Simulation summary

formula, symmetry, method, remark, result
Mg1 O2 S3 Zn4, Imm2, r²SCAN, -, "directionally averaged hole effective mass (harmonic mean) 0.545 m_e; largest normal-mode wavenumber at the simulation cell's Brillouin-zone center 539.0 cm-1; E_mix (ref. MgZn4O5 and MgZn4S5, both Imm2) 67.85 meV/atom"
Sr2AlIn3S8, Pm, WC, doubtful, directionally averaged hole effective mass (harmonic mean) 0.939 m_e
Al2 Ga1 In3 P6, P1, r²SCAN, -, "directionally averaged hole effective mass (harmonic mean) 0.265 m_e; E_mix (ref. Ga2AlP3 and In2AlP3, both Imm2) 7.258 meV/atom"
Al4 As1 Sb3, P-43m, LAK, -, "directionally averaged hole effective mass (harmonic mean) 0.207 m_e; Hill shear modulus 36.82 GPa; Hill Young's modulus E_H 90.73 GPa; largest normal-mode wavenumber at the simulation cell's Brillouin-zone center 358.8 cm-1; E_mix (ref. AlAs and AlSb, both F-43m) 31.34 meV/atom"